With HSE12s, we obtain for ordered AlP0.8As0.2 in R-3m a DOS within ~0.2 eV of EF of 0.210 states/eV per atom.